At the r²SCAN+rVV10 on rescaled r²SCAN geometries level, the bound C–vacancy pair, with the vacancy on the Al site, in PtAl2 intermetallic (#225) (C next to 4 Al and 1 Pt, host Pt displaced off the lattice sites, including the vacancy's formation, C taken from CH4 with release of H2, removed Al referred to the pure element) (remark: not checked against measurements) shows a solution energy (without zero-point energy) of 5.31 eV and a solution energy (with zero-point energy from r2SCAN) of 4.73 eV.
According to r²SCAN, Y3Cu4Sn4 intermetallic (#71) (a is the shortest and c the longest lattice vector) has a lattice constant a of 4.452 Å, a lattice constant b of 6.929 Å and a lattice constant c of 14.667 Å.
At the RPBE on r²SCAN geometries level, the recoil ejection of F from the surface of F-Si(100)(2×1) with one Si-F bond on each dimer atom (kick 50° from the outward normal at a random open azimuth to the F atom, which has 1 F-Si bond to the surface and is outermost, 1.18 nm² cell at 0 K) (remark: the same calculation in r2SCAN missed its lab check on differences between elements' cohesive energies) shows a frozen-atom removal energy (to take neutral F far away with every atom frozen) of 5.50 eV.
According to r²SCAN ΔSCF, an O atom (bonded to 3 Hf at 1.96 to 2.22 Å; 3.6 Å into the monoclinic HfO2(001) from the electrode's outer plane) in a stack of (001)-oriented monoclinic HfO2 between (001)-oriented TaN electrodes (remark: atoms' shifts narrowly missed their lab check; one small model of the interface; the stack has a lower, rebuilt form; the oxide's binding energies are probably too high) has a core-level O 1s binding energy (from the Fermi level, calibrated to one measured line) of 531.98 eV.
According to LAK on r²SCAN geometries, a Zn atom (bonded to 4 O; 3.19 Å from the defect) at an O vacancy (charge +2; the missing O was bonded to 1 In and 3 Zn; nearest metals Zn at 1.7 Å, In at 2.0 Å, Zn at 2.6 Å, Zn at 3.1 Å and Zn at 3.2 Å) in non-crystalline In-Zn oxide of metal composition In:Zn = 1:3 (remark: such values missed their lab check; a learned potential made the glass) has a quadrupole coupling C_Q of ⁶⁷Zn of 22.6 MHz.
At the r²SCAN + SOC + Boltzmann transport with a constant mean free path level, SrPdIn4 intermetallic (#63) (r2SCAN-optimized geometry with lattice parameters a < c < b) (remark: not checked against measurements) shows a transverse orbital magnetoresistance Δρ/ρ (averaged over three axes, with field times mean free path at 100 T nm) of 4.4 %, a transverse orbital magnetoresistance Δρ/ρ (averaged over three axes, with field times mean free path at 1000 T nm) of 87 %, a longitudinal orbital magnetoresistance Δρ/ρ (averaged over three axes, with field times mean free path at 100 T nm) of 1.4 % and a longitudinal orbital magnetoresistance Δρ/ρ (averaged over three axes, with field times mean free path at 1000 T nm) of 20 %.
At the PBE0-D3(BJ)//ωB97X-D3(BJ) level, the gas-phase dissociation ZrCl3(OiPr) → ZrCl3 + OiPr (remark: not checked against measurements) shows a bond dissociation energy at 0 K of 4.95 eV.
At the ωB97M-V/C-PCM//B3LYP-D4 level, the aqueous oxidation of the Ga-As bond of Ga(OH)2(H2O)-AsH2 (a cluster model of GaAs) by H2O2 with H3O⁺ (3 further explicit waters, etchant at 1 mol/L, its parts already together, multistep oxidation) (remark: this method missed its lab check; in ωB97M-V/SMD it lies below a neighboring minimum, so is no barrier from that side; includes the metal's uptake of water; the metal may hold too few waters) shows a Gibbs energy of the second transition state relative to the separated reactants (2 H transfers, 25 °C) of -254.2 kJ/mol.
According to harmonic transition-state theory on rev-vdW-DF2, the surface reaction Al(CH3)3F* → Al(CH3)3* + F* on the Al-terminated γ-TiAl(110) surface (remark: this method missed its lab check on barriers; the surface itself rearranges; DFT didn't follow the whole path; further bonds break past the saddle) has a log10 of the forward rate constant in s⁻¹ (200 °C) of 4.0, a log10 of the forward rate constant in s⁻¹ (300 °C) of 5.4, a log10 of the forward rate constant in s⁻¹ (400 °C) of 6.3 and a log10 of the backward rate constant in s⁻¹ (300 °C, per site at unit coverages) of 7.0.
According to RPBE + transition-state theory with a kT/h prefactor, an N dangling bond (backed by two Si) near the interface of Si3N4 on the polar faces of GaN (5.5 Å into the amorphous Si3N4 from interface 1, the Ga face, (0001), of GaN against Si3N4, total charge 0, reaction: N• + H2 → N-H + H) (remark: one path at one site in one model; the released atom ends up bonded, not free; not checked against measurements) has a log10 of the zero-point-corrected reverse rate per second (at 125 °C) of 0.9 and a log10 of the zero-point-corrected reverse rate per second (at 400 °C) of 6.0.
According to rev-vdW-DF2, the reaction AlCl2* → AlCl* + Cl* on Al/Ir-terminated IrAl(110) has a Al-Cl distance in the transition state (breaking bond) of 2.67 Å, a magnitude of the transition state's imaginary frequency (rigid slab) of 100 cm-1, a net Bader charge on the adsorbate in the transition state of 0.49 e and a zero-point correction to the forward barrier of -0.01 eV.
According to r²SCAN, Mg interstitial at the c-screw threading dislocation of gallium nitride GaN (#186) (screw dislocation, b = [0001], line parallel to b, lowest-energy core configuration found, 1 defect per 10.4 Å of dislocation length) has a distance from Mg to its nearest atom (at the core, charge 0) of 1.98 Å, a Löwdin charge of Mg (at the core, charge 0) of 1.67 e, a distance of its best site from the core's centre (charge 0) of 2.3 Å and an excess Voronoi volume of its best site in the clean core (charge 0) of 0.6 %.
At the transition-state theory on r²SCAN+rVV10 level, the reaction O-H* + MoOCl4 → O-MoOCl3* + HCl on amorphous SiO2 with 4.1 OH per 100 Å² of surface (surface cell area 1.45 nm², p = 10 Pa) (remark: this method missed its lab check on sticking probabilities; one patch of a glass that a learned potential made; the slab has a lower form) shows a log10 of the net rate per site in s⁻¹, ignoring competing reactions (150 °C) of 3.2, a log10 of the net rate per site in s⁻¹, ignoring competing reactions (250 °C) of 3.0, a log10 of the net rate per site in s⁻¹, ignoring competing reactions (350 °C) of 2.6 and a log10 of the net rate per site in s⁻¹, ignoring competing reactions (450 °C) of 2.1.
According to r²SCAN+rVV10, an unsupported 8-cation-layer (101) slab cleaved from ferroelectric o-HfO2 (Pca21) (polar along c, each face carrying 4 H2O per 36 Å² surface cell) (remark: not checked against measurements; it may have no barrier to the lower form; only metastable) has a mean bond length of O bound to 3 cations (at the polarization's positive face) of 2.08 Å, a mean Bader charge of O bound to 3 cations (at the polarization's positive face) of -1.31 e, a mean bond length of OH bound to 1 cation (at the polarization's positive face) of 2.10 Å, a mean Bader charge of OH bound to 1 cation (at the polarization's positive face) of -0.69 e, a mean bond length of OH bound to 2 cations (at the polarization's positive face) of 2.13 Å and a mean Bader charge of OH bound to 2 cations (at the polarization's positive face) of -0.68 e.
At the DFT-LDA level, the 4-formula-unit perovskite SrTiO3 cell containing 1 In and 1 Ta in place of Ti atoms (minimum-energy configuration among those sampled, fully optimized, P1 symmetry, a ≤ b ≤ c in pseudocubic notation, monodomain, clamped-cell response at 0 K) (remark: the same calculation in r2SCAN+rVV10 missed its lab check; a very soft mode makes the permittivity uncertain along one axis; the cell is polar, so this may be a frozen ferroelectric's response; omits the quantum motion that keeps real SrTiO3 non-polar) shows a mean static permittivity of 109, a static permittivity along a of 96.2, a static permittivity along b of 155 and a static permittivity along c of 74.3.
At the r²SCAN+rVV10 level, hexafluoroacetylacetone (enol) adsorbed on Ir(111), with a quarter layer of O in fcc hollows (2×2) (molecular adsorbate, areal density 0.98 nm⁻²) (remark: a bond of the surface opens) shows a deformation energy of the surface of 2.32 eV, a deformation energy of the adsorbate of 4.05 eV, an interaction energy of the deformed adsorbate and surface of -8.25 eV and a nonlocal dispersion term of the adsorption energy of -0.85 eV.